{"formula": "monoclinic Mo4S5Se3", "sg": "Pm", "case": "biaxially strained by -0.8% in the (001) plane", "xc": "PBE+D3(BJ)", "longest S bond length in the first coordination shell [angstrom]": 2.402, "strain perpendicular to the (001) plane [%]": 0.306}
{"formula": "monoclinic GeSn3S5Se3", "sg": "Pm", "case": "biaxially strained by -0.8% in the (001) plane", "xc": "PBE+D3(BJ)", "longest S bond length in the first coordination shell [angstrom]": 2.596, "strain perpendicular to the (001) plane [%]": 0.754}
{"formula": "orthorhombic SnGe3S2Se2", "sg": "Imm2", "case": "under 1 GPa pressure", "xc": "PBE", "longest S bond length in the first coordination shell [angstrom]": 2.568, "ΔV/V_0 [%]": -5.282}
{"formula": "orthorhombic Mn2SnS4", "sg": "Cmmm", "case": "biaxially strained by +2.4% in the (001) plane", "xc": "PBEsol", "longest S bond length in the first coordination shell [angstrom]": 2.613, "strain perpendicular to the (001) plane [%]": -1.131}
{"formula": "scotlandite (lead sulfite)", "case": "uniaxially strained by +2% along [001]", "xc": "PBEsol", "longest S bond length in the first coordination shell [angstrom]": 1.545, "average strain perpendicular to the loading direction [%]": -0.441}
{"formula": "orthorhombic Sn2S3Se", "sg": "Pmc21", "case": "uniaxially strained by -1% along [010]", "xc": "PBE+D3(BJ)", "longest S bond length in the first coordination shell [angstrom]": 2.606, "average strain perpendicular to the loading direction [%]": 0.262}
{"formula": "Mo4SSeTe6", "sg": "Pm", "case": "+1.5% uniaxial strain along [010]", "xc": "rev-vdW-DF2", "longest S bond length in the first coordination shell [angstrom]": 2.451, "average strain perpendicular to the loading direction [%]": -0.331}
{"formula": "monoclinic ZrSn3S8", "sg": "C2/m", "case": "uniaxially strained by -0.5% along [010]", "xc": "PBE+D3(BJ)", "longest S bond length in the first coordination shell [angstrom]": 2.630, "average strain perpendicular to the loading direction [%]": 0.128}
{"formula": "orthorhombic TaW3S8", "sg": "Pmm2", "case": "under 4 GPa pressure", "xc": "r²SCAN+D3(BJ)", "longest S bond length in the first coordination shell [angstrom]": 2.434, "ΔV/V_0 [%]": -6.020}
{"formula": "monoclinic Cd6S2SeTe3", "sg": "Cm", "case": "biaxially strained by -2% in the (001) plane", "xc": "LDA", "longest S bond length in the first coordination shell [angstrom]": 2.532, "strain perpendicular to the (001) plane [%]": 2.388}
{"formula": "orthorhombic Sn2S3Te", "sg": "Ima2", "xc": "PBE", "longest S bond length in the first coordination shell [angstrom]": 2.662}
{"formula": "orthorhombic germanium monosulfide", "case": "biaxially strained by +1% in the (100) plane", "xc": "rev-vdW-DF2", "longest S bond length in the first coordination shell [angstrom]": 2.465, "strain perpendicular to the (100) plane [%]": -0.502}
{"formula": "orthorhombic WMo2ReS8", "sg": "Pmm2", "case": "uniaxially strained by +1.5% along [001]", "xc": "PBE+D3(BJ)", "longest S bond length in the first coordination shell [angstrom]": 2.453, "average strain perpendicular to the loading direction [%]": -0.249}
{"formula": "monoclinic W3SnS6Se2", "sg": "Pm", "case": "biaxially strained by +2% in the (001) plane", "xc": "PBE+D3(BJ)", "longest S bond length in the first coordination shell [angstrom]": 2.613, "strain perpendicular to the (001) plane [%]": -0.827}
{"formula": "orthorhombic barium zinc oxysulfide", "sg": "Cmcm", "case": "biaxially strained by +1.2% in the (100) plane", "xc": "PBEsol", "longest S bond length in the first coordination shell [angstrom]": 2.306, "strain perpendicular to the (100) plane [%]": -0.697}
{"formula": "monoclinic CdMnS2", "sg": "Cm", "case": "uniaxially strained by -1.6% along [010]", "xc": "PBEsol", "longest S bond length in the first coordination shell [angstrom]": 2.519, "average strain perpendicular to the loading direction [%]": 0.591}